{"compound": "Ag₂CdGeSe₂Te₂", "space_group": "C2", "system": "uniaxial strain ∥ [010]: -0.5%", "method": "r2SCAN", "remark": "without LO-TO splitting", "highest optical phonon frequency at Γ [cm⁻¹]": 254}
{"compound": "Mg6TeS5", "space_group": "P31m", "method": "TPSS", "remark": "doubtful", "harmonic mean of the directional hole effective masses [m_0]": 0.846}
{"compound": "W4Ag", "space_group": "I4/m", "method": "PBEsol", "frequency of the lowest Γ-point optical mode (negative values denote imaginary frequencies) [cm⁻¹]": 121.9, "phonon-induced electrical resistivity parallel to the basal plane at 300 K [micro-ohm cm]": 40.09, "c-axis ρe-ph at 300 K [micro-ohm cm]": 26.03, "dimensionless electron–phonon coupling λel-ph": 0.691, "electron mean free path at 300 K [nm]": 3.440}
{"compound": "NbIr", "space_group": "Cmmm", "method": "HSE06", "frequency of the lowest Γ-point optical mode (negative values denote imaginary frequencies) [cm⁻¹]": 98.50}
{"compound": "CoIn₄", "space_group": "Ccce", "system": "with the lattice vectors of CoSn₄", "method": "PBEsol", "D(E) averaged from about 0.4 eV below to about 0.4 eV above EF [states/eV per atom]": 0.806, "maximum zone-centre vibrational frequency of the computational cell [cm⁻¹]": 209.1}
{"compound": "MoSTe", "space_group": "C2/m", "method": "rVV10", "frequency of the lowest Γ-point optical mode (negative values denote imaginary frequencies) [cm⁻¹]": -211.2}
{"compound": "ordered In₀.₇₅Al₀.₂₅Sb₀.₇₅As₀.₂₅", "space_group": "Pmm2", "method": "PBEsol+D3", "remark": "doubtful: the gap is so narrow that the bands may be crossed or inverted", "theoretical lowest direct band-gap energy E_dir [eV]": 0.038}
{"compound": "Nb6Mo3W", "space_group": "Amm2", "method": "r2SCAN", "mass density [g cm⁻³]": 10.07, "nearest-neighbor distance averaged over all atoms [Å]": 2.772, "unit-cell edge length a [Å]": 4.566, "b-axis lattice constant [Å]": 4.573, "unit-cell parameter c [Å]": 16.25, "mean bond length at the Mo site for 8-fold coordination [Å]": 2.785}
{"compound": "SrIrRhO₆", "space_group": "P312", "method": "r2SCAN", "E_form [eV atom⁻¹]": -1.38}
{"compound": "Pt2CuIn", "space_group": "Pmmm", "method": "SCAN+rVV10", "E_form [eV atom⁻¹]": -0.40}
{"compound": "YAsTe", "space_group": "P4/nmm", "system": "pressure: 3 GPa", "method": "PBEsol", "unit-cell edge length a [Å]": 3.976, "unit-cell parameter c [Å]": 8.800, "mass density [g cm⁻³]": 6.956, "nearest-neighbor distance averaged over all atoms [Å]": 2.938, "minimum first-shell distance around As [Å]": 2.812, "first-shell As bond distance (max.) [Å]": 2.988}
{"compound": "VPt₃", "space_group": "Pm-3m", "system": "uniaxial strain ∥ [001]: -1.5%", "method": "WC", "remark": "doubtful", "average band velocity magnitude at EF [10⁵ m/s]": 2.451}
{"compound": "FeGe (iron germanide)", "space_group": "Pm-3m", "method": "r2SCAN", "maximum zone-centre vibrational frequency of the computational cell [cm⁻¹]": 300.9}
{"compound": "ordered In₀.₅Al₀.₅Se", "space_group": "R3m", "method": "LDA", "remark": "without LO-TO splitting", "highest optical phonon frequency at Γ [cm⁻¹]": 347}
{"compound": "B2NP", "space_group": "Pmn21", "system": "-0.75% uniaxial strain along [010]", "method": "r2SCAN0", "theoretical Eg [eV]": 2.16}
{"compound": "MgSnO₃ (magnesium metastannate)", "space_group": "P2₁/m", "system": "uniaxial strain ∥ [010]: -1.6%", "method": "r2SCAN", "frequency of the lowest Γ-point optical mode (negative values denote imaginary frequencies) [cm⁻¹]": 93.83}
{"compound": "K₂MgBr₂I₂", "space_group": "I4/mmm", "method": "PBEsol", "elastic stiffness c44 [GPa]": 4.12, "maximum zone-centre vibrational frequency of the computational cell [cm⁻¹]": 223.6, "Voigt-Reuss-Hill Poisson ratio ν_VRH": 0.306, "polycrystalline P-wave velocity [km/s]": 2.785, "vt (polycrystal) [km/s]": 1.472, "elastic-constant Debye temperature TD [K]": 150.2}
{"compound": "SrCa₂O₃", "space_group": "P-3m1", "system": "pressure: 3 GPa", "method": "r2SCAN+rVV10", "average volume per atom [A^3/atom]": 14.3}
{"compound": "Au₂In₃Ag", "space_group": "R3m", "method": "PET-OMAD-S (machine-learned potential)", "average volume per atom [A^3/atom]": 22.4}
{"compound": "BaSrCa2O2S2", "space_group": "P3m1", "method": "HSE06", "frequency of the lowest Γ-point optical mode (negative values denote imaginary frequencies) [cm⁻¹]": 53.31}
{"compound": "As₄Te₃", "space_group": "R-3m", "system": "pressure: 1.5 GPa", "method": "r2SCAN+D3(BJ)", "unit-cell edge length a [Å]": 3.966, "unit-cell parameter c [Å]": 38.18, "mass density [g cm⁻³]": 6.539, "nearest-neighbor distance averaged over all atoms [Å]": 2.761}
{"compound": "ordered Ba₀.₂₅Sr₀.₇₅S", "space_group": "P4/mmm", "method": "PET-OMAD-S (machine-learned potential)", "E_form [eV atom⁻¹]": -2.16}
{"compound": "Ta3Nb3Ir2", "space_group": "Pmm2", "method": "LAK", "D(E) averaged from about 0.2 eV below to about 0.2 eV above EF [states/eV per atom]": 0.381}
{"compound": "TiMo₃Se₂Te₆", "space_group": "P3m1", "system": "uniaxial strain ∥ [1-100]: -1%", "method": "rVV10", "frequency of the lowest Γ-point optical mode (negative values denote imaginary frequencies) [cm⁻¹]": 13.35}
{"compound": "Ti2Sn", "space_group": "I4/mmm", "method": "LDA", "D(E) averaged from about 0.2 eV below to about 0.2 eV above EF [states/eV per atom]": 1.003, "average band velocity magnitude at EF [10⁵ m/s]": 1.964}
{"compound": "CaScSe2", "space_group": "P4/mmm", "method": "MACE-MPA-0 (machine-learned potential)", "GH [GPa]": 38.07, "aggregate Young's modulus Y (VRH) [GPa]": 94.03, "elastic stiffness c11 [GPa]": 106.5, "elastic stiffness c12 [GPa]": 54.22, "elastic stiffness c13 [GPa]": 18.86, "elastic stiffness c33 [GPa]": 135.8}
{"compound": "SrPtP₂", "space_group": "P2/m", "system": "with the lattice vectors of SrPtAs₂", "method": "r2SCAN", "remark": "without LO-TO splitting", "highest optical phonon frequency at Γ [cm⁻¹]": 323}
{"compound": "BaCaO4", "space_group": "C2/m", "method": "r2SCAN", "average volume per atom [A^3/atom]": 14.9}
{"compound": "cubic zinc peroxide", "system": "biaxially strained by +1% in the (110) plane", "method": "G0W0+BSE", "binding energy of the lowest Q = 0 exciton [eV]": 1.212, "refractive index at 589 nm including excitonic effects": 1.833}
{"compound": "ordered Mg₀.₂₅Cd₀.₂₅Hg₀.₅S", "space_group": "I-42m", "method": "PBEsol", "remark": "doubtful", "static relative permittivity": 13.6}
{"compound": "1T-silicon ditelluride", "method": "r2SCAN", "electron-phonon resistivity at 300 K [micro-ohm cm]": 102.0}
{"compound": "Cd₂SnSe₂S₂", "space_group": "Fmm2", "method": "PET-OMat-S (machine-learned potential)", "bulk modulus [GPa]": 24}